YWO4Br (C2/m) / HSE06 / calculated least direct gap: 3.72 eV